Hg3ZnS2Se2 (Cm); r2SCAN (remark: doubtful); cell parameter a 15.50 Å
InTe (Fm-3m); PBE+D3(BJ); N(E) within ~0.2 eV of EF 0.462 states/eV per atom